First-principles data

1. PdCu₂In (P4/mmm): HSE06 calculated band gap 0.00 eV